| Compound | Space group | Case | Functional | Remark | Result |
|---|---|---|---|---|---|
| Mo((CH3)3CN)2(N(CH3)2)2 adsorbed on Mo(111) | - | - | detailed balance with unit sticking on r2SCAN+rVV10//rev-vdW-DF2 | the same calculation in rev-vdW-DF2 missed its lab check on binding energies; some starts fell apart, so it may be short-lived | log10 of the desorption rate constant in s⁻¹ (200 °C) -35.5; log10 of the desorption rate constant in s⁻¹ (300 °C) -25.1; log10 of the desorption rate constant in s⁻¹ (400 °C) -17.8 |
| Br-terminated Si(111) | - | reaction H(g) + Br* → HBr(g) (abstraction by a radical) at a surface Si atom, 1.15 nm² cell | HSE06-D3(BJ)//r2SCAN+rVV10 with a CCSD(T) cluster correction | r2SCAN+rVV10 missed its lab check on barriers | overall barrier (largest rise from any state to a later one, desorption included) 0.29 eV |
| a 4-atom Ag cluster on bare TiN(111), ending in Ti | - | lowest form found, unreacted with the surface | RPBE | the same calculation in r2SCAN+rVV10 missed its lab check; a larger cell may hold a lower, longer shape; the program warned about an electronic state; the slab's magnetism may be an artefact | binding energy per atom against isolated adatoms (positive if bound) 0.02 eV; energy to detach one atom as an isolated adatom 0.00 eV; energy per atom relative to the bulk metal -0.50 eV; binding energy per atom against free atoms (positive if bound) 2.52 eV; energy to split into adsorbed clusters of 2 and 2 atoms -0.05 eV |
| bare W(100) | - | one impact of a neutral 15 eV He atom, incident along the normal, on a line that passes 0.35 Å from W 1.5 Å below the top and 1.87 Å from W 3.1 Å below the top, slab at 0 K, at the moment of the greatest force on the projectile | PBEsol on r2SCAN geometries | not checked against measurements; one trajectory, not a mean | potential energy (relative to the slab at rest and the projectile far away) 12.69 eV |
| Sr-doped monoclinic HfO2 (P21/c) with Sr on 6.25% of cation sites and charge-compensating vacancies on 3.12% of O sites | - | clamped to the polar phase's (001) plane at +2% biaxial strain, in its own lowest orientation, one quasi-random Hf30Sr2O62 cell | HSE06 on r2SCAN+rVV10 geometries | not checked against measurements | calculated band gap (counting any defect levels) 5.05 eV |
| In-Ga-Zn oxide (amorphous, 1:3:6 metal atomic ratio) | - | O atom (neighbours Ga at 1.90 Å (which has 3 O), Zn at 1.96 Å (3 O), Zn at 2.02 Å (4 O), In at 2.31 Å (6 O); 2.3 Å from the defect) at an O vacancy holding one H (charge 0; as H on metal; the missing O was bonded to 2 In, 1 Ga and 1 Zn; nearest metals In at 1.9 Å, Zn at 2.0 Å, Ga at 2.6 Å, In at 2.6 Å and Zn at 3.0 Å) | LAK on r2SCAN geometries | not checked against measurements; a learned potential made the glass; this form is never the stable one in HSE06 | isotropic ¹⁷O hyperfine coupling -59.0 MHz; principal ¹⁷O hyperfine value (smallest in size) -47.8 MHz; principal ¹⁷O hyperfine value (middle in size) -48.0 MHz; principal ¹⁷O hyperfine value (largest in size) -81.2 MHz |
| splitting of Al(C2H5)Cl2* into AlCl2* + C2H5* on the mixed aluminum/rhodium-terminated RhAl(110) surface | - | - | harmonic transition-state theory on rev-vdW-DF2 | this method missed its lab check on barriers | log10 of the forward rate constant in s⁻¹ (200 °C) 8.3; log10 of the forward rate constant in s⁻¹ (300 °C) 8.9; log10 of the forward rate constant in s⁻¹ (400 °C) 9.3; log10 of the backward rate constant in s⁻¹ (300 °C, per site at unit coverages) 9.7; log10 of the reaction probability per collision from the gas (300 °C) 0.0 |
| process WBr2(g) + e⁻ → WBr(g) + Br⁺(g) + 2e⁻ | - | - | PBE0-D3(BJ)//ωB97X-D3(BJ) | not checked against measurements | thermochemical threshold energy at 0 K 15.63 eV |
| intermediate in the aqueous cleavage of the Si-Si bond of SiH(SiH3)2-SiH3 (a cluster model of silicon) by HF2⁻ | - | 3 further explicit waters, etchant at 1 mol/L, associative path; at this point: adduct | B3LYP-D4/C-PCM | - | Si-Si distance (bond to the leaving group) 2.471 Å; Si-F distance (new bond) 1.938 Å; angle between the new bond and the bond to the leaving group 175 degrees |
| H interstitial in amorphous Ga-Zn-O (Ga:Zn = 1:1) | - | 162-atom sample no. 7 | HISS | a learned potential made the glass; the activation energy is too high, to judge by measurements | long-range migration barrier from the deepest site (charge +1) 1.43 eV |
| WN | Pm-3m | interstitial Cu | RPBE on r2SCAN geometries | not checked against measurements | solution energy (against bulk Cu) 2.67 eV |
| amorphous HfO2 film surface with an areal OH density of 6.7/nm² | - | reaction HfCl4 → HfCl3* + Cl* at a full inhibitor layer of butanethiol (bound by BuSH + OH* → C4H9S* + H2O; 3.3 per nm²), 1.19 nm² cell, gas at 10 Pa | transition-state theory on rev-vdW-DF2//r2SCAN+rVV10 | not checked against measurements; an unconfirmed saddle; one patch of a glass that a learned potential made; with estimated vibrations | log10 of the rate constant of the reaction from the adsorbed state in s⁻¹ (250 °C) 5.2 |
| 4H-SiC(0001), with one H on each top Si atom | - | bis(ethylcyclopentadienyl)ruthenium adsorbed, 0.98 nm² cell | transition-state theory on r2SCAN+rVV10 | not checked against measurements; crowded by its periodic images; on the hexagonally stacked one of this polytype's two terraces | Arrhenius activation energy of molecular desorption (250 °C) 0.51 eV; log10 of the prefactor of molecular desorption in s⁻¹ (250 °C) 16.8; log10 of the rate constant of molecular desorption in s⁻¹ (150 °C) 10.7; log10 of the rate constant of molecular desorption in s⁻¹ (250 °C) 11.9; log10 of the rate constant of molecular desorption in s⁻¹ (350 °C) 12.7 |
| wurtzite CdS | P63mc | Zn at an interstitial site | DD-RSH-CAM | a lower state may be missing; a charge may not be stable; this method missed its lab check on levels | zero phonon line (hole capture at charge +1) 2.29 eV; relaxation energy (hole capture at charge +1) 0.69 eV; mean phonon energy (hole capture at charge +1) 28 meV; lower bound on the Huang Rhys factor (hole capture at charge +1) 24.7; classical barrier to nonradiative capture (hole capture at charge +1) 0.94 eV; emission peak if radiative (hole capture at charge +1) 1.60 eV |
| N at the (20-21)[1-210] symmetric tilt boundary in hexagonal close-packed Ru | - | 1.39 solute atoms per nm² | RPBE | the same calculation in r2SCAN missed its lab check | segregation energy from its most stable site in bulk Ru (negative if bound) (most stable site) -1.16 eV |
| wurtzite AlN | P63mc | complex of C on the N site and Be on the Al site, charge 0, C3v symmetry | RPBE at r2SCAN's lattice | - | mean distance from Be to 3 N neighbours (for the defect's Be) 1.712 Å; mean distance from C to 3 Al neighbours (for the defect's C) 1.929 Å |